With DFT (LDA), we obtain for substitutional lithium on the zinc site (LiZn) in ZnLaSi (space group P-6m2, #187) (1 in 8) (remark: doubtful: it includes the strain energy of another functional's geometry) a substitution energy E_sub of 0.65 eV.
Calculations on substitutional palladium on the tantalum site (PdTa) in Ta2Zn3O8 (space group C2/c, #15) (1 in 4) with DFT (LDA) (remark: doubtful: it includes the strain energy of another functional's geometry) yield a substitution energy E_sub of 10.46 eV.
Calculations on substitutional arsenic on the selenium site (AsSe) (site 2 of 3) in Zn5S2Se3 (space group Cm, #8) (1 in 9) with DFT (PBEsol) yield a substitution energy E_sub of 1.97 eV.
Calculations on substitutional carbon on the nitrogen site (CN) in TiZr3N (space group R-3m, #166) (1 in 7) with hybrid DFT (HSE06) yield a substitution energy E_sub of 2.33 eV.
Calculations on substitutional phosphorus on the selenium site (PSe) in Te2Se (space group R3m, #160) (1 in 16) with rVV10 yield a substitution energy E_sub of 1.13 eV.
With rev-vdW-DF2, we obtain for Ti substituting for Nb in NbPt6In (space group P4/mmm) (1 in 4) (remark: doubtful: it includes the strain energy of another functional's geometry) a substitution energy E_sub of -0.94 eV.
Calculations on W substituting for Ge in ilmenite-type MgGeO3 (space group R-3) (1 in 8) with mBEEF (remark: doubtful: it includes the strain energy of another functional's geometry) yield a substitution energy E_sub of 1.83 eV.
With DFT (PBEsol), we obtain for substitutional lanthanum on the strontium site (LaSr) in AlPd2Sr (space group R-3m, #166) (1 in 8) a substitution energy E_sub of -0.40 eV.
With DFT (PBEsol), we obtain for substitutional yttrium on the neodymium site (YNd) in CaCu5-type Pt5Nd (1 in 6) (remark: doubtful) a substitution energy E_sub of -0.06 eV.
Calculations on substitutional gold on the germanium site (AuGe) in β-MoGe2 (space group I4/mmm, #139) (1 in 18) with hybrid DFT (HSE06) yield a substitution energy E_sub of 2.36 eV.
Calculations on substitutional tantalum on the hafnium site (TaHf) (13-fold site) in Hf3Te2 (space group I4/mmm, #139) (1 in 15) with optB88-vdW (remark: doubtful: it includes the strain energy of another functional's geometry) yield a substitution energy E_sub of 0.82 eV.
Calculations on V substituting for Ti (next to 8 Ir) in Ti5MnIr6 (space group Immm) (1 in 10) with DFT (PBEsol) yield a substitution energy E_sub of 0.87 eV.
Calculations on Se substituting for O in HgO (space group P3221) (1 in 12) with rev-vdW-DF2 yield a substitution energy E_sub of 1.05 eV.
Calculations on Bi substituting for Nb in Ca5NbN4F2 (space group Amm2) (1 in 4) with DFT (r2SCAN) yield a substitution energy E_sub of 5.28 eV.
Calculations on substitutional lead on the magnesium site (PbMg) (site 1 of 5) in YMg15 (space group P-6m2, #187) (1 in 45) with DFT (r2SCAN) yield a substitution energy E_sub of -0.20 eV.
Calculations on Cl substituting for S (site 3 of 4) in Hg2Zn3S4Se (space group Cm) (1 in 20) with hybrid DFT (HSE06) yield a substitution energy E_sub of 0.63 eV.